Calculated properties

Ni4Co2Fe3Mn3 (P4mm, #99), Pt_Ni (site 1 of 4), Pt doping level: 12.5%
functional: PBEsol
unit-cell parameter a: 2.456 Å
unit-cell edge length c: 21.26 Å
average bond length at the dopant site (12 nearest neighbors): 2.537 Å
lattice volume change on a per-atom basis: 2.065 %

ZrLa2MgO6 (P21/c, #14)
functional: HSE06
unit-cell parameter a: 5.652 Å
length of lattice vector b: 5.782 Å
unit-cell edge length c: 9.834 Å
calculated density: 6.156 g/cm3
⟨d_NN⟩: 2.146 Å
lattice angle β of the conventional cell: 124.8 °

21R-SiC, Mn_Si (site 1 of 7), Mn doping level: 3.57%
functional: r2SCAN
unit-cell parameter a: 3.082 Å
unit-cell edge length c: 53.00 Å
average bond length at the dopant site (4 nearest neighbors): 1.962 Å
lattice volume change on a per-atom basis: 0.480 %

tetrataenite (FeNi), Nb_Ni, 1 in every 16 substituted
functional: r2SCAN
unit-cell parameter a: 2.518 Å
unit-cell edge length c: 3.593 Å
average bond length at the dopant site (12 nearest neighbors): 2.610 Å
lattice volume change on a per-atom basis: 2.065 %

PdTe2 (Pnma)
functional: r2SCAN
unit-cell parameter a: 14.14 Å
length of lattice vector b: 4.075 Å
unit-cell edge length c: 5.284 Å

RhCoNiAl (I-4m2), Ga substituting for Ni, 1 in 8
functional: r2SCAN
remark: doubtful: the cell's symmetry or starting geometry may have kept it from a lower structure
unit-cell parameter a: 4.109 Å
unit-cell edge length c: 5.810 Å
average bond length at the dopant site (12 nearest neighbors): 2.663 Å
lattice volume change on a per-atom basis: -0.023 %

TaNbCAs (P63mc), Ti substituting for Ta, 1 in 8
functional: r2SCAN
unit-cell parameter a: 3.332 Å
unit-cell edge length c: 11.84 Å
average bond length at the dopant site (3 nearest neighbors): 2.194 Å
lattice volume change on a per-atom basis: -0.461 %

Cd8SSe3Te4 (P3m1, #156), As_Se (site 2 of 3), 1 in every 9 substituted
functional: r2SCAN
unit-cell parameter a: 4.447 Å
unit-cell edge length c: 29.39 Å
average bond length at the dopant site (4 nearest neighbors): 2.592 Å
lattice volume change on a per-atom basis: -0.200 %

TiGeO4 (Cmmm, #65)
functional: HSE06
unit-cell parameter a: 6.371 Å
length of lattice vector b: 6.405 Å
unit-cell edge length c: 2.891 Å
calculated density: 5.195 g/cm3
⟨d_NN⟩: 1.904 Å
average distance from Ti to its 6 nearest neighbors: 1.944 Å

L12 Al3Ti, W_Ti, W doping level: 25%
functional: r2SCAN
unit-cell parameter a: 3.941 Å
average bond length at the dopant site (12 nearest neighbors): 2.795 Å
lattice volume change on a per-atom basis: -1.116 %

TlFe2S2 (I4/mmm, #139), Co_Fe, 1 in every 10 substituted
functional: r2SCAN
unit-cell parameter a: 3.646 Å
unit-cell edge length c: 13.09 Å
average bond length at the dopant site (4 nearest neighbors): 2.188 Å
lattice volume change on a per-atom basis: -0.071 %

Mn2CdBr6 (C2/m, #12)
functional: r²SCAN+rVV10
unit-cell parameter a: 16.86 Å
length of lattice vector b: 3.890 Å
unit-cell edge length c: 7.737 Å
calculated density: 4.705 g/cm3
⟨d_NN⟩: 2.700 Å
lattice angle β of the conventional cell: 102.5 °

AlCo3Rh3Nb (Amm2, #38)
functional: r2SCAN
unit-cell parameter a: 4.198 Å
length of lattice vector b: 5.331 Å
unit-cell edge length c: 9.175 Å
calculated density: 9.792 g/cm3
⟨d_NN⟩: 2.553 Å
average distance from Nb to its 12 nearest neighbors: 2.644 Å

Mg2Ag2In (P4/mbm), Ga substituting for In, 1 in 6
functional: r2SCAN
unit-cell parameter a: 7.531 Å
unit-cell edge length c: 3.454 Å
average bond length at the dopant site (14 nearest neighbors): 3.196 Å
lattice volume change on a per-atom basis: -0.905 %

Ca2AuGa (Fm-3m), Cd substituting for Ga, 1 in 8
functional: r2SCAN
unit-cell parameter a: 7.273 Å
average bond length at the dopant site (8 nearest neighbors): 3.211 Å
lattice volume change on a per-atom basis: 0.768 %

KVS2O8 (R-3)
functional: PBEsol
unit-cell parameter a: 4.792 Å
unit-cell edge length c: 24.21 Å
measured: a = 4.781, c = 23.545 Å (single crystal, 143 K)

Ni4CoHf (F-43m, #216), Au_Ni, 1 in every 16 substituted
functional: r2SCAN
unit-cell parameter a: 6.706 Å
average bond length at the dopant site (6 nearest neighbors): 2.463 Å
lattice volume change on a per-atom basis: 2.881 %

CsLiCd3O4 (Cm)
functional: r2SCAN
unit-cell parameter a: 12.16 Å
length of lattice vector b: 3.786 Å
unit-cell edge length c: 8.547 Å

NiRhNb (Amm2, #38), Ti_Nb (next to 2 Nb, 4 Ni and 6 Rh), Ti doping level: 25%
functional: r2SCAN
unit-cell parameter a: 3.870 Å
length of lattice vector b: 3.564 Å
unit-cell edge length c: 12.03 Å
average bond length at the dopant site (12 nearest neighbors): 2.721 Å
lattice volume change on a per-atom basis: -1.459 %

Hg2SiS4 (I-4)
functional: r2SCAN
unit-cell parameter a: 5.463 Å
unit-cell edge length c: 10.94 Å

Pd2Se3 (R-3c, #167)
functional: r2SCAN
unit-cell parameter a: 6.479 Å
unit-cell edge length c: 16.86 Å
calculated density: 7.311 g/cm3
⟨d_NN⟩: 2.541 Å
minimum nearest-neighbour distance: 2.541 Å

Hf4CN2 (I-4m2), B substituting for N (site 1 of 2), 1 in 10
functional: r2SCAN
unit-cell parameter a: 4.559 Å
unit-cell edge length c: 9.176 Å
average bond length at the dopant site (6 nearest neighbors): 2.314 Å
lattice volume change on a per-atom basis: 1.192 %

MgCd2SeTe2 (Imm2), In substituting for Cd (next to 2 Se and 2 Te), 1 in 10
functional: r2SCAN
unit-cell parameter a: 4.507 Å
length of lattice vector b: 4.586 Å
unit-cell edge length c: 18.93 Å
average bond length at the dopant site (4 nearest neighbors): 2.862 Å
lattice volume change on a per-atom basis: 1.048 %

GaCu4Y (Cmmm, #65)
functional: r2SCAN
unit-cell parameter a: 5.038 Å
length of lattice vector b: 8.689 Å
unit-cell edge length c: 4.107 Å